* CuInP2S6-type monolayer of CuGaP2S6 in its polar form, the polar form is taken with its dipole pointing up, in an applied vertical field D/ε0, positive upward, atoms held fixed, steps are vacuum above minus below, without the applied field's own drop: r2SCAN+rVV10 (remark: not checked against measurements) potential step ΔV under a vertical field of 2 V/nm 1479.1 mV